Computed values

With r²SCAN + T-matrix and Boltzmann transport, we obtain for $\mathrm{H_{i}}$ in zinc-blende AlP (F-43m, #216) (charge state -1, free-carrier scattering neglected, defect concentration 1 × 10²⁰ cm⁻³) (remark: this method missed its lab check on dopants that give free carriers; the defect's scattering is probably a little low) a 300 K lattice thermal conductivity with phonon MFPs boundary-limited to 20 nm of 11.0 W/mK, a 300 K lattice thermal conductivity with phonon MFPs boundary-limited to 100 nm of 21.6 W/mK and a 300 K lattice thermal conductivity with phonon MFPs boundary-limited to 1000 nm of 34.0 W/mK.
With DD-RSH-CAM, we obtain for $\mathrm{Ta_{Mg}}$ in ordered Mg$_{0.125}$Zn$_{0.875}$Se (F-43m, #216) (atomically ordered alloy) an upper limit of the stable charge-state range of 3 e and a lowest thermodynamically stable charge state of 0.00 e.
Calculations on $\mathrm{Ga_{Zn}}$ in ZnSe (charge state +1, free-carrier scattering neglected, defect concentration 1 × 10²⁰ cm⁻³) with r²SCAN + T-matrix and Boltzmann transport (remark: this method missed its lab check on dopants that give free carriers; the defect's scattering is probably a little low) yield an average inverse phonon lifetime due to defects at 0.5 THz of 0.0079 ns⁻¹, an average inverse phonon lifetime due to defects at 1 THz of 0.13 ns⁻¹, an average inverse phonon lifetime due to defects at 1.5 THz of 1.2 ns⁻¹, an average inverse phonon lifetime due to defects at 2 THz of 13 ns⁻¹ and an average inverse phonon lifetime due to defects at 3 THz of 22 ns⁻¹.
With HSE06 on r²SCAN geometries, we obtain for an H on metal at interstitial H (charge -1) in In-Ga-Zn oxide (amorphous, 1:1:2 metal atomic ratio) (remark: such values missed their lab check, which had only other elements; a learned potential made the glass; some sites include a lasting rearrangement of the glass; most sites probably have a lower form) a site-averaged ²H NMR quadrupolar coupling magnitude C_Q (33 sites) of 0.062 MHz, an unsigned quadrupolar coupling C_Q of the ²H nucleus, lowest value among 33 sites of 0.033 MHz, a largest absolute ²H quadrupole coupling constant C_Q among 33 sites of 0.110 MHz, a standard deviation (1σ) of the magnitude of the ²H quadrupolar coupling constant C_Q over 33 sites of 0.021 MHz, a mean abs(C_Q) of ²H over 8 sites coordinated by 1 Ga and 1 Zn of 0.071 MHz and a mean abs(C_Q) of ²H over 4 sites coordinated by 1 In and 1 Ga of 0.075 MHz.
Calculations on As on O's site in monoclinic HfO2 (P21/c) (threefold O site, charge +5, As relaxed off the site, like an interstitial beside a vacancy, no free-carrier scattering, averaged over directions) with PBEsol (partly with r²SCAN force constants) + T-matrix and Boltzmann transport (remark: the same calculation in r2SCAN missed its lab check on dopants that give free carriers; the defect's scattering is probably a little low; the host's anharmonic force constants fit less well than usual) yield a lattice thermal conductivity κ$_{L}$ (300 K, 1e17 defects/cm³) of 13.1 W/mK, a lattice component of the thermal conductivity at room temperature with 1 × 10¹⁸ defects per cm³ of 13.0 W/mK, a κ$_{lat}$(300 K) at a defect concentration of 1×10¹⁹ cm⁻³ of 12.1 W/mK, a lattice thermal conductivity (LTC) with 1 × 10^20 defects/cm^3 at room temperature of 8.35 W/mK and a lattice thermal conductivity at room temperature for a defect concentration of 1 × 10²¹ cm⁻³ of 3.77 W/mK.
With r2SCAN, we obtain for an O atom (bonded to 1 In, 1 Ga and 2 Zn; 3.37 Å from the defect) at interstitial H (charge +1; as a hydroxyl; nearest metals Ga at 2.4 Å, Zn at 2.6 Å, Zn at 2.6 Å, Ga at 2.8 Å and Zn at 3.1 Å) in amorphous In-Ga-Zn oxide (In:Ga:Zn = 1:3:6) (remark: such values missed their lab check; a learned potential made the glass) a ¹⁷O QCC (C_Q) of 1.81 MHz and a η$_{Q}$ of 0.79.
With r²SCAN+rVV10, we obtain for the etch step *OH + *OH → *O + H2O(g) (H2O forming from OH and a neighbouring OH; once the site has reacted with 2 HF) on bare m-ZrO$_{2}$(-111) surface (1.33 nm² surface cell) (remark: the initial surface may have a lower form) a ZPE(TS) − ZPE(IS) of -0.12 eV and a ΔZPE of reaction with the products at infinite separation of -0.11 eV.
Calculations on the gas-phase oxidative addition Ir(hfac)(CO)2 + SiH4 → IrH(SiH3)(hfac)(CO)2 (hfac: hexafluoroacetylacetonate) with r²SCAN-D4//ωB97X-D3(BJ) (remark: the same calculation in ωB97M-V missed its lab check on transition metals' reaction enthalpies) yield a 298 K reaction enthalpy of -36.9 kJ/mol.
Calculations on $\mathrm{S_{C}}$ in cubic diamond (C) (spin-polarized, total moment 1 μB at charge state +1 and 0 μB at charge state 0) with r2SCAN yield a ΔQ in the one-dimensional configuration coordinate diagram (+1/0) of 1.72 amu^½ Å and a max. atomic displacement, +1/0 of 0.17 angstrom.
Calculations on one Se atom on free-standing graphene with a trivacancy with transition-state theory on rev-vdW-DF2 on r²SCAN+rVV10 geometries (remark: not checked against measurements; bonds of the sheet break open; only between two bound sites, not for getting free; assumes that the spin changes freely; rough, by a factor of ten or more; no tunnelling) yield a log₁₀(k/s⁻¹) for through-sheet barrier crossing from the landing site at 25 °C of -8.6 and a log₁₀(k/s⁻¹) for through-sheet barrier crossing from the landing site at 400 °C of 3.3.
Calculations on an isolated Pt adatom on F-passivated Si(111) with one F per top-layer Si atom with r²SCAN+rVV10 (remark: the adatom is metastable, as it's lower once it enters or rearranges the surface; it lies within the top layers, so is no ordinary adatom; an idealized termination) yield an adatom–Si bond length (shortest) at the most stable site of 2.39 angstrom, a height above the topmost atom of the clean surface at the most stable adsorption site of -1.67 angstrom and an adatom local spin magnetic moment, magnitude, by Hirshfeld analysis at the energetically most favorable site of 0.00 μ_B.
Calculations on the aqueous [TeOF$_{3}$(OH)]²⁻ ion (square pyramid, multiplicity 1) with ωB97M-V/SMD//B3LYP-D4 with no outer waters yield an energy of the highest occupied molecular orbital of -9.259 eV, an E$_{LUMO}$ (possibly a diffuse state) of 0.890 eV, a continuum-model energy of solvation of -889.0 kJ/mol and a dipole moment in the center-of-mass frame of 5.52 D.
With r2SCAN, we obtain for a Ga atom (bonded to 4 O; to 5 O without the defect; 2.07 Å from the defect) at an O vacancy with two H 2.2 and 4.7 Å away (charge +2; as one H on metal and a hydroxyl; the missing O was bonded to 2 In, 1 Ga and 1 Zn; the metals nearest to the vacant site are Zn at 2.0 Å, Ga at 2.1 Å, In at 2.5 Å, In at 2.9 Å and Ga at 3.2 Å) in amorphous In-Ga-Zn oxide (In:Ga:Zn = 1:2:1) (remark: not checked against measurements; a learned potential made the glass; without the cell's charged background, about 0.2 eV higher per unit of positive charge; with the core hole its sign may differ) a Ga 1s binding energy shift in the initial-state approximation, relative to the Ga mean in the pristine film of 0.35 eV and an initial-state Ga 1s core-level binding energy shift relative to the same atom in the defect-free structure of 0.10 eV.
With harmonic transition-state theory on rev-vdW-DF2, we obtain for the reaction (CH3)3CNH2* → CH3C(CH2)(CH3)NH2* + H* on Ru(0001) precovered with 2.9 CH2CHCH2 per nm² (1.02 nm² cell) (remark: this method missed its lab check on clean surfaces' barriers; any barrier to entering the layer is left out; may be too fast, as any rise to the separated fragments isn't counted) a log10 of the reactive uptake coefficient at 300 °C, excluding site blocking by the layer of -2.0.
With RPBE//r²SCAN+rVV10, we obtain for the ligand transfer F* + Hhfac → hfac* + HF, which hands hfac to a top Zr atom (originally bonded to 6 F) on β-ZrF4(100) (1.54 nm² cell) (remark: not checked against measurements) an energy of the lowest-energy bound state located relative to the separated reactants of 0.57 eV and an E(separated products) − E(most strongly bound state found) of 0.05 eV.
With r²SCAN+rVV10, we obtain for the reaction I(g) → I(surface) on clean Al(100) surface after uptake of 6.3 I atoms/nm² (1.27 nm² surface cell) (remark: this method missed its lab check; a rebuilt layer, which a real surface needn't reach) an avg. reaction energy, zero to current coverage of -2.64 eV.
Calculations on an N atom (bonded to 2 C and Si, and to Mo of the surface) of intact adsorbed SiH3(NMe2) on bare Mo(110) surface (coverage 0.89 × 10¹⁴ cm⁻²) with r²SCAN on r²SCAN+rVV10 geometries (remark: at best metastable, as a reacted form is lower) yield a ground-state QTAIM charge of N of -1.48 e, a final-state Bader charge of N, including the core-hole charge of -1.31 e and a change in adsorbate Bader electron population from the ground state to the core-hole state (overestimates electron transfer) of 0.61.
With DD-RSH-CAM, we obtain for interstitial Au in CaF2 (Fm-3m) (remark: a lower state may be missing; the guest may have taken a host atom's site; a further charge may be stable; the carriers may be the host's own; a charge may not be stable; this method missed its lab check) an upper limit of the stable charge-state range of 3 e.
Calculations on an O atom (bonded to 1 In, 1 Ga and 1 Zn; 2.80 Å from the defect) at an O vacancy with one H 4.0 Å away (charge -1; as H on metal; the missing O was bonded to 1 In, 1 Ga and 1 Zn; the metals nearest to the vacant site are Ga at 1.4 Å, In at 1.7 Å, Zn at 2.2 Å, Zn at 3.3 Å and In at 3.5 Å) in a-InGaZnO$_{4}$ with LAK on r²SCAN geometries (remark: such values missed their lab check; a learned potential made the glass; metals trap two of the electrons, and in HSE06 such forms are almost never as stable as charge +1) yield a ¹⁷O QCC (C_Q) of 4.46 MHz.
Calculations on a 2-atom Ti cluster on monolayer 1T-PtSe2 (lowest form found, including any reaction with the surface) with rev-vdW-DF2 (remark: the same calculation in r2SCAN+rVV10 missed its lab check; an atom lies within the surface; it reacts with the surface, and a lower structure may well be missing) yield an energy per atom to break the cluster up completely into isolated adatoms on the surface of 0.11 eV, an energy per atom relative to the bulk metal of -0.74 eV and a binding energy per atom relative to free atoms (positive = bound) of 6.12 eV.
With HISS, we obtain for $\mathrm{Si_{Y}}$ in cubic Y$_{2}$O$_{3}$ (Ia-3, #206) (Y site in a shell of 6 O, mean radius 2.28 Å, charge states 0 and -1 with net moments of 1 μB and 0 μB respectively, the 0 state being metastable) (remark: it has rearranged away from the named sites; one charge is never the lowest (negative U); the host also self-traps holes; such barriers missed their lab check, and real ones can be far lower) a ΔE$_{b}$ for hole capture, q = -1 (classical, from potential energy curves along the configuration coordinate) of 1.62 eV and a Marcus-theory energy barrier to hole capture, initial charge -1 of 1.33 eV.
With PBEsol ΔSCF on r²SCAN geometries, we obtain for the $\mathrm{Li_{Al}}$-$\mathrm{Ti_{Al}}$ associate in AlN (charge -1, atom: Li with 4 N at 1.99 to 2.12 Å, part of the defect) (remark: such values missed their lab check, which had only other elements) a Li 1s core-level shift with respect to Li_Al in the -2 charge state of 0.62 eV.
With HSE06-D3(BJ)//r²SCAN+rVV10, we obtain for the reaction OH* + AcOH → OAc* + H2O (surface group's replacement) on α-cristobalite SiO2(101) with 4.9 single silanols per nm² (1.63 nm² cell) a slab ε$_{LUMO}$ referenced to the vacuum level (after the step, any evolved gas removed) of -1.31 eV.
With PBEsol on HSE06 geometries, we obtain for an O vacancy (charge +2; 4.3 Å into the amorphous SiO2 from the interface at the C face (000-1) of 4H-SiC; nearest its centre are O at 2.3 Å, O at 2.6 Å and Si at 2.7 Å) in a stack of nitrided SiO$_{2}$ on the 4H-SiC{0001} faces (remark: atoms' shifts narrowly missed their lab check; one small model of the interface; atoms move off their sites) a defect-induced Si 2p core-level binding-energy shift without final-state effects, for an individual atom 2.9 Å from the defect centre of 2.30 eV, a defect-induced O 1s core-level binding-energy shift without final-state effects, for an individual atom 3.1 Å from the defect centre of 1.27 eV, a defect-induced O 1s core-level binding-energy shift without final-state effects, for an individual atom 3.2 Å from the defect centre of 1.96 eV, a defect-induced O 1s core-level binding-energy shift without final-state effects, for an individual atom 3.3 Å from the defect centre of 1.45 eV, a defect-induced O 1s core-level binding-energy shift without final-state effects, for an individual atom 3.4 Å from the defect centre of 1.67 eV and a defect-induced Si 2p core-level binding-energy shift without final-state effects, for an individual atom 3.5 Å from the defect centre of 1.05 eV.